Calculated properties

[r2SCAN meta-GGA] iron monoaluminide (P4/mmm): crystal density = 5.44 g/cm^3, energy above the lowest-energy combination of other phases = 45 meV atom⁻¹, cohesion energy = 4.33 eV atom⁻¹, D(EF) = 0.50 per eV per atom; vs expt.: FeAl (Pm-3m): density 5.6 g/cm³
[r2SCAN+rVV10] CdInP2 (P-4m2): crystal density = 4.77 g/cm^3, cohesion energy = 2.81 eV atom⁻¹, D(EF) = 0.458 per eV per atom
[r2SCAN meta-GGA] MgPtSi (P-62m): crystal density = 8.71 g/cm^3, energy above the lowest-energy combination of other phases = 102 meV atom⁻¹, cohesion energy = 4.69 eV atom⁻¹, D(EF) = 0.31 per eV per atom
[r2SCAN meta-GGA] Al2WO6 (P321): crystal density = 6.46 g/cm^3, energy above the lowest-energy combination of other phases = 72 meV atom⁻¹, cohesion energy = 6.37 eV atom⁻¹
[r2SCAN meta-GGA] Y2MgRe3 (P63/mmc): crystal density = 10.94 g/cm^3, energy above the lowest-energy combination of other phases = 95 meV atom⁻¹, cohesion energy = 5.53 eV atom⁻¹, D(EF) = 0.58 per eV per atom
[r2SCAN meta-GGA] NiSc3O6 (P-1): crystal density = 4.30 g/cm^3, energy above the lowest-energy combination of other phases = 36 meV atom⁻¹, cohesion energy = 6.50 eV atom⁻¹
[r2SCAN meta-GGA] LiZn2GaO4 (Pmn21): crystal density = 5.00 g/cm^3, energy above the lowest-energy combination of other phases = 1 meV atom⁻¹, cohesion energy = 4.27 eV atom⁻¹
[DFT (PBEsol)] LaB2C2 (P4/mbm): crystal density = 5.41 g/cm^3, energy above the lowest-energy combination of other phases = -75 meV atom⁻¹, D(EF) = 0.19 per eV per atom
[r2SCAN+rVV10] Be2W3P4N12 (Cmcm): crystal density = 7.03 g/cm^3, energy above the lowest-energy combination of other phases = -65 meV atom⁻¹, cohesion energy = 5.86 eV atom⁻¹
[r2SCAN meta-GGA] InNbMo2O6 (P-1): crystal density = 5.47 g/cm^3, energy above the lowest-energy combination of other phases = 203 meV atom⁻¹, cohesion energy = 5.65 eV atom⁻¹, D(EF) = 0.21 per eV per atom
[DFT (PBEsol)] KLiCo2Ga5 (I4/mcm): crystal density = 5.32 g/cm^3, energy above the lowest-energy combination of other phases = 253 meV atom⁻¹, D(EF) = 0.64 per eV per atom
[r2SCAN meta-GGA] monocalcium gallate (P21/m): crystal density = 5.11 g/cm^3, energy above the lowest-energy combination of other phases = 26 meV atom⁻¹, cohesion energy = 5.17 eV atom⁻¹
[r2SCAN meta-GGA] Y4AuS2 (Cmcm): crystal density = 6.05 g/cm^3, energy above the lowest-energy combination of other phases = 1 meV atom⁻¹, cohesion energy = 5.30 eV atom⁻¹, D(EF) = 0.44 per eV per atom
[r2SCAN+rVV10] OsGa2 (Fddd): crystal density = 13.04 g/cm^3, energy above the lowest-energy combination of other phases = 29 meV atom⁻¹, cohesion energy = 5.10 eV atom⁻¹
[r2SCAN meta-GGA] CsZr2N3 (P63/mmc): crystal density = 6.32 g/cm^3, cohesion energy = 5.83 eV atom⁻¹
[DFT (PBEsol)] CsSc20S22 (Pmm2): crystal density = 3.57 g/cm^3, energy above the lowest-energy combination of other phases = 18 meV atom⁻¹, D(EF) = 0.45 per eV per atom